DFT results

LDA run on stannite-type Cu2ZnGeTe4, substitutional Mn impurity at the Cu site (MnCu), site fraction 1/8 (remark: doubtful: the moment doesn't fit the electron count, so bands are partly filled on this k-mesh) finished: net magnetic moment of the simulation cell (spin only) = 4.407 Bohr magnetons, largest local magnetic moment (spin contribution) = 4.491 Bohr magnetons
PET-MAD-S 1.6 (machine-learned potential) run on ordered W0.5Mo0.5Si2 (space group C2/m, No. 12), (100)-oriented surface, 7.8 Å slab finished: surface energy γ = 2.13 J/m^2
PBEsol run on ordered Ge0.5SiSn0.5C (space group P3m1, No. 156), (11-20)-oriented surface, 3.5 Å slab finished: ionisation energy = 4.70 eV
HSE06 run on ordered ZnSe0.5Te0.5 (space group R3m, No. 160), (11-20)-oriented surface, 8.3 Å slab finished: computed minimum direct band gap = 2.680 eV; vs measured: bulk ZnSe0.5Te0.5 (alloy, F-43m): band gap 2.12 eV
PBEsol run on C15 HfZn2 (space group Fd-3m), neutral Hf vacancy, 24-atom cell, Hf-rich finished: ΔE_f = 1.73 eV
WC run on TiRh (space group P-6m2), (11-20) surface, 7.1 Å film finished: DOS within ~0.2 eV of E_F = 1.502 states/eV per atom
PET-OMat-S+D3(BJ) (machine-learned potential) run on BiSbI6 (space group R3, No. 146), 2D form, 1 ML finished: enthalpy of formation = -0.65 eV/atom
PW91 run on Al2GaB3N3P3 (space group P31m, No. 157), (10-10)-oriented surface, 4.8 Å slab (remark: doubtful: it includes the strain energy of another functional's geometry) finished: surface energy γ = 1.34 J/m^2